Calculated properties

| formula | symmetry | system | functional | remark | result |
|---|---|---|---|---|---|
| Sr2Ni4SnSb3 | P-4m2, tetragonal | neutral Sn-on-Ni antisite (site 1 of 3), 30-atom supercell | vdW-DF-cx | - | density of states within about 0.4 eV of the Fermi level 0.533 states/eV per atom |
| ScHfZr2 | P4/mmm | neutral Zr-on-Hf antisite, 32-atom cell | DFT-r2SCAN | - | density of states within about 0.4 eV of the Fermi level 1.357 states/eV per atom |
| Ti2V3Fe | R-3m | - | DFT-PBEsol | - | density of states within about 0.4 eV of the Fermi level 1.055 states/eV per atom; shear modulus (Hill average) 64.02 GPa; Young's modulus (Hill average) 172.3 GPa; elastic constant C11 259.3 GPa; elastic constant C12 131.2 GPa; elastic constant C13 154.9 GPa |
| CaZnSi | P63/mmc | neutral Zn vacancy, 24-atom cell | DFT-HSE06 | - | density of states within about 0.4 eV of the Fermi level 0.166 states/eV per atom |
| Pt5SnSb | P4/mmm | Si substituting for Sb, 1 in 4 | DFT-HSE06 | - | density of states within about 0.4 eV of the Fermi level 0.261 states/eV per atom |
| FeCoAl2 | P4/mmm, tetragonal | neutral Al monovacancy, 32-atom simulation cell, +2.25% equibiaxial strain parallel to (001) | DFT-PBEsol | - | density of states within about 0.4 eV of the Fermi level 0.798 states/eV per atom; spin polarisation near the Fermi level -23.48 %; net spin moment of the cell 6.492 μB; largest spin moment on one atom 1.733 μB |
| Zr2InN | P63/mmc | As substituting for N, 1 in 8 | r²SCAN+SOC | - | density of states within about 0.4 eV of the Fermi level 0.397 states/eV per atom |
| 1T-HfTe2 | P-3m1, trigonal | - | HSEsol | - | density of states within about 0.4 eV of the Fermi level 0.135 states/eV per atom |
| TiO | P-62m | Ce substituting for Ti (6-fold site), 5.56% Ce | DFT-HSE06 | doubtful: the average over energy may be far from the value at the Fermi level itself, and can even change the other way | density of states within about 0.4 eV of the Fermi level 0.086 states/eV per atom |
| W2Mo4C5Si | P3m1 | - | DFT-HSE06 | - | density of states within about 0.4 eV of the Fermi level 0.247 states/eV per atom |
| Zr4Ti3N7 | P-1, triclinic | - | MS1 | - | density of states within about 0.4 eV of the Fermi level 0.370 states/eV per atom |
| B2 VRu | Pm-3m, cubic | Bi replacing Ru, 1 of 16 replaced | HSE03 | - | density of states within about 0.4 eV of the Fermi level 0.959 states/eV per atom |
| UIr2Si2 | I4/mmm, tetragonal | Sr replacing U, 1 of 6 replaced | MS-B86bl | - | density of states within about 0.4 eV of the Fermi level 0.790 states/eV per atom; spin polarisation near the Fermi level 6.77 %; net spin moment of the cell 2.295 μB; largest spin moment on one atom 1.933 μB |
| Hf2PdSi2 | Immm, orthorhombic | Al replacing Si, 1 of 16 replaced | DFT-r2SCAN | - | density of states within about 0.4 eV of the Fermi level 0.508 states/eV per atom |
| ZrNbNi2Ge4 | P4mm, tetragonal | - | DFT-HSE06 | - | density of states within about 0.4 eV of the Fermi level 0.253 states/eV per atom; spin polarisation near the Fermi level -3.75 %; largest spin moment on one atom 0.620 μB |
| MoSi | P4/nmm | - | r²SCAN+D3(BJ) | - | density of states within about 0.4 eV of the Fermi level 0.333 states/eV per atom |
| Hf2Ti2VN5 | R-3m, rhombohedral | neutral Ti monovacancy, 40-atom supercell | DFT-PBEsol | - | density of states within about 0.4 eV of the Fermi level 0.390 states/eV per atom |
| NiCu7Zn4 | P-1, triclinic | Pt replacing Cu (next to 7 Cu, 2 Ni and 3 Zn), 1 of 14 replaced | HSE12s | - | density of states within about 0.4 eV of the Fermi level 0.248 states/eV per atom |
| ScHfPt | Pnma, orthorhombic | - | HSEsol | - | density of states within about 0.4 eV of the Fermi level 0.436 states/eV per atom |
| Ti3Nb2Ge3 | P63/mcm, hexagonal | vanadium replacing Ti, 1 of 12 replaced | DFT-HSE06 | - | density of states within about 0.4 eV of the Fermi level 0.443 states/eV per atom; spin polarisation near the Fermi level 0.40 %; largest spin moment on one atom 2.056 μB |
| Sc5SbBi4 | Immm, orthorhombic | - | DFT-PBEsol | - | density of states within about 0.4 eV of the Fermi level 0.233 states/eV per atom |
| Sn2GeSi | Ama2 | - | DFT-r2SCAN | - | density of states within about 0.4 eV of the Fermi level 0.099 states/eV per atom |
| PtPdNi3 | C2/m | - | AM05 | - | density of states within about 0.4 eV of the Fermi level 1.528 states/eV per atom; spin polarisation near the Fermi level -54.63 %; largest spin moment on one atom 0.788 μB |
| MgMoF6 | P-31c | In substituting for Mo, 1 in 6 | DFT-PBEsol | - | density of states within about 0.4 eV of the Fermi level 0.428 states/eV per atom; spin polarisation near the Fermi level 99.95 %; net spin moment of the cell 9 μB; largest spin moment on one atom 1.153 μB |
| La2Pt3Zn4In | P-4m2, tetragonal | - | r²SCAN+D3(BJ)-ATM | - | density of states within about 0.4 eV of the Fermi level 0.528 states/eV per atom |
| Hf5TaRu6 | Immm, orthorhombic | neutral Ta-on-Hf antisite (site 1 of 3), 24-atom supercell | DFT-PBEsol | - | density of states within about 0.4 eV of the Fermi level 0.606 states/eV per atom |
| Ru2Rh3CoAl6 | I4/mmm | neutral Ru-on-Rh antisite (site 2 of 2), 24-atom cell | HSEsol | - | density of states within about 0.4 eV of the Fermi level 0.212 states/eV per atom |
| Cr23C6 | Fm-3m, cubic | - | SCAN | - | density of states within about 0.4 eV of the Fermi level 0.780 states/eV per atom |
| tetragonal CrB | I41/amd, tetragonal | - | DFT-PBEsol | - | density of states within about 0.4 eV of the Fermi level 0.623 states/eV per atom |
| Fe5Pt6Ni | Cmmm, orthorhombic | - | HSE12s | - | density of states within about 0.4 eV of the Fermi level 0.271 states/eV per atom; spin polarisation near the Fermi level -31.29 %; largest spin moment on one atom 3.836 μB |
| Zr10IrSb5 | C2 | Ta substituting for Zr (site 4 of 6), 1 in 20 | r²SCAN+SOC | - | density of states within about 0.4 eV of the Fermi level 0.705 states/eV per atom |
| Ca2PtPd3Si4 | P-4m2 | neutral Ca-on-Pd antisite (4-fold site), 40-atom cell | DFT-PBEsol | - | density of states within about 0.4 eV of the Fermi level 0.427 states/eV per atom |